First-principles data

## La5Sn3P (space group P63/mcm)
r²SCAN results
L*: 74
a* coordinate in CIELAB color space: -3
CIELAB yellow-blue coordinate b*: 5
C* (CIELAB color): 5

## Mg3ZrAg4 (space group P4/mmm)
r²SCAN results
abs. cross section per particle volume (small sphere in water, 400–700 nm): 21 μm²/μm³
abs. cross section per particle volume (small sphere in water, 700–1350 nm): 4.0 μm²/μm³